Calculated properties

Task: estimate the a mean-field microkinetic model on RPBE//rev-vdW-DF2 (worse than guessing on published processes) result for a thermal ALD recipe for PtSi (pulse order: PtCl2(CO)2, SiH3CH3) on PtSi(011) with Si surface termination (b < a < c cell) (doses: 10 Pa for 2 s then 100 Pa for 10 s, with 5 s purges) (remark: this model missed its lab check; growth from the precursor alone may be false; the model has no sink for the precursor's carbon, so any that stays limits growth; some by-products' volatility is assumed; saturation is unsure, as dense layers rebuild the surface; no growth of PtSi; that may be false, as this functional puts deposition too far uphill; not yet steady).
Answer: net Pt growth per cycle (100 °C) 0.00 atoms/nm² and net Si growth per cycle (100 °C) -0.0085 atoms/nm²